Calculated properties

When substitutional N on the O site (NO) (next to 2 Co and 1 Ga) in Na2CoGaO4 in C2/m (1 in 16) is calculated with r2SCAN, the computed energy of the lowest unoccupied state relative to the highest occupied state is 0.063 eV.
When neutral antisite Sn on the Si sublattice (SnSi) in Mg2SnSiN4 in I-4 (40-atom cell, from the pure elements) is calculated with r2SCAN (remark: doubtful: it includes the strain energy of another functional's geometry), the defect formation enthalpy ΔH_f is 3.50 eV.
We ran PBEsol on substitutional Te on the I site (TeI) (11-fold site) in Fe2P-type barium iodide (5.56% Te) (remark: doubtful) and found that its maximum local spin moment is 0.545 μ_B.
When the (11-20) surface of GaAlNP in P3m1 (7.0 Å film) is calculated with SCAN (remark: doubtful: it includes the strain energy of another functional's geometry), the surface energy γ is 0.46 J m-2.